Simulation summary

At the r2SCAN level, an O vacancy near the Al$_{2}$O$_{3}$/In-terminated InAs(001) interface (4.5 Å into the amorphous Al2O3 from interface 2, the lower cation-terminated (001) face of InAs against Al2O3, at a site bonded to 3 Al) (remark: one site in one model; one charge is only metastable; the same calculation in HSE06 missed its lab check) shows an E$_{t}$ − E$_{v}$ (+1/0), InAs of 0.18 eV.
According to r²SCAN-D4//rev-vdW-DF2, the sublimation Yb2(dme)2(C3HF6O)6(s) → Yb2(dme)2(C3HF6O)6(g) (C3HF6O has SMILES [O-]C(C(F)(F)F)C(F)(F)F) (molecular crystal, P21/c, Z = 2 (primitive cell), ordered model of the disordered structure) (remark: the same calculation in rev-vdW-DF2 missed its lab check on differences between like compounds) has a vibrationless sublimation energy Δ$_{sub}$E at 0 K of 169.1 kJ mol⁻¹, a sublimation enthalpy at 298 K, estimated as the static lattice energy magnitude minus 2RT of 164.2 kJ mol⁻¹ and a D4 dispersion correction to the static sublimation energy of 101.7 kJ mol⁻¹.
At the HSE06 level, defect complex of N_O and H near the interface of amorphous Al$_{2}$O$_{3}$ on amorphous In$_{3}$GaZn$_{2}$O$_{8}$ (0.1 Å from interface 1 on the amorphous In$_{3}$GaZn$_{2}$O$_{8}$ side) (remark: one site in one model; includes a wider rearrangement of the stack; its depth differs with its charge; the passivant doesn't stay bonded at the defect; an unsure charge correction; not checked against measurements) shows an energy released on binding a free H atom, with the Fermi level at the valence-band maximum of amorphous In$_{3}$GaZn$_{2}$O$_{8}$ of 4.70 eV.
According to binary-encounter-Bethe (BEB) theory on G0W0 levels//ωB97X-D3(BJ), gaseous IrMe3 (name: trimethyliridium) (remark: not checked against measurements) has a Maxwellian-averaged ionization rate coefficient at an electron temperature of 2 eV of 1.2e-15 m³/s, a Maxwellian-averaged ionization rate coefficient at an electron temperature of 3 eV of 7e-15 m³/s, a Maxwellian-averaged ionization rate coefficient at an electron temperature of 5 eV of 3.5e-14 m³/s and a Maxwellian-averaged ionization rate coefficient at an electron temperature of 10 eV of 1.5e-13 m³/s.